Computed values

Q: What does rev-vdW-DF2//r2SCAN+rVV10 give for the etch step *Hf + *NH2 + HCl(g) → *Hf-Cl + NH3(g) (HCl turning NH2 into NH3) on monoclinic HfO2(001) after amination, with 3.8 bridging NH2 and 3.8 bridging OH per nm² (A = 1.06 nm² per surface cell) (remark: not checked against measurements; the surface is metastable, as it has a lower form)?
A: The reactant adsorption energy before reaction (negative means binding) is -0.30 eV, the ΔE (separated reactants → separated products) is -0.22 eV, the energy of the separated products relative to the separated reactants, at the most favourable site found is -0.54 eV and the reaction energy from the separated reactants to the adsorbed products, before desorption is -1.28 eV.

Task: estimate the r2SCAN+rVV10 result for Hf0.25Zr0.75O2 with the monoclinic P21/c structure, Ba acceptors on 6.25% of the cation sublattice, O-site vacancies (3.12%) providing charge compensation (fully relaxed Zr23Hf7Ba2O62 supercell, one special quasi-random structure).
Answer: Bader charge of Ba (average) 1.54 e, Bader charge of Zr (average) 2.67 e, Bader charge of Hf (average) 2.72 e and Bader charge of O (average) -1.35 e